Computed values

Formula & Space group & System & Functional & Remark & ¹⁷O hyperfine coupling (Axx + Ayy + Azz)/3 [MHz] & ¹⁷O anisotropic hfi parameter (A∥ − a)/2 [MHz] \\
\hline
HfZrO4 (HZO) & Pc & H_i–Ta_Hf, polar orthorhombic phase, Hf and Zr in alternate (001) planes, charge -1, spin 1/2, about C1 symmetry, nucleus: O with 1 Ta at 2.12 Å, 2 Zr at 2.19 to 2.23 Å and 1 Hf at 2.26 Å, 2.12 Å from the atom with the most spin & r2SCAN on HSE06 geometries & in a test radical the isotropic part was over 25% off the all-electron value & -3.18 & -4.18 \\